{"formula": "dissociative attachment process e + InCl3(CO) → Cl⁻ + InCl2(CO) in the gas phase", "xc": "r2SCAN-D4//ωB97X-D3(BJ)", "remark": "not checked against measurements", "thermochemical threshold energy at 0 K [eV]": 0.20}
{"formula": "M-phase (P21/c) Hf0.5Zr0.5O2 (011) film with 8 layers of metal ions and vacuum on both sides", "case": "hafnium and zirconium occupying alternate planes, 1 H2O added to each face of the 38 Å² cell", "xc": "LDA on r2SCAN+rVV10 geometries", "remark": "not checked against measurements; sensitive to the arrangement of H", "magnitude of the difference between its faces' vacuum levels [eV]": 0.01}
{"formula": "an isolated pair of neutral Hf and Re atoms", "case": "lowest electronic state found, relative to the separate atoms", "xc": "scalar-relativistic LDA", "remark": "not checked against measurements", "interaction energy (1 Å apart) [eV]": 254.8}
{"formula": "unimolecular decomposition of SbHCl(g) to SbH(g) and Cl(g)", "xc": "CCSD(T)//ωB97X-D3(BJ)", "remark": "not checked against measurements", "bond dissociation energy at 0 K [eV]": 3.05}
{"formula": "N at the coincidence interface of Cu(111) with Ta-terminated WC-type TaN(0001)", "case": "one solute atom per 0.66 nm², matched at 4:3 surface cells, rotated by 30°, TaN strained by -0.6% and -0.6%", "xc": "RPBE", "remark": "the same calculation in r2SCAN missed its lab check; an idealized interface, with no sites tried inside the TaN; the conductor would break within itself first", "Rice-Wang change in the work of separation per solute atom (negative if embrittling) (solute on the Cu fracture surface) [eV]": 2.06}
{"formula": "CuCl2(001) surface", "case": "ligand transfer Cl* + Zn(C2H5)2 → C2H5* + ZnCl(C2H5), which hands C2H5 to a top Cu atom (originally bonded to 4 Cl), surface area of 1.67 nm² per cell", "xc": "r2SCAN+rVV10", "remark": "not checked against measurements; a lower magnetic state may exist", "reaction energy (from the separated reactants to the adsorbed products, before desorption) [eV]": -0.79, "reaction energy (from the separated reactants to the separated products, in the surface's lowest form found) [eV]": -0.43}
{"formula": "one chlorine atom introduced into the amorphous Ta2N structure", "case": "averaged over structural models, half occupation of the deepest site at equilibrium with ideal-gas Cl2", "xc": "RPBE on rescaled r2SCAN geometries", "remark": "not checked against measurements; the glass itself settled at a site, which makes this unsure; a most stable site has a host atom moved to another place, and a lower one may have been missed; a cell of the glass isn't fully settled; a learned potential made the glass", "log10 of the gas pressure in bar (25 °C)": -3.2, "log10 of the gas pressure in bar (100 °C)": -0.7, "log10 of the gas pressure in bar (400 °C)": 3.6}
{"formula": "amorphous Ga-Zn oxide (Ga:Zn = 5:1)", "case": "Ga atom (bonded to 5 O at 1.83 to 2.07 Å), defect-free, quenched sample 1", "xc": "HSE06 on r2SCAN geometries", "remark": "such values missed their lab check; a learned potential made the glass", "quadrupole coupling C_Q of ⁷¹Ga [MHz]": -25.3}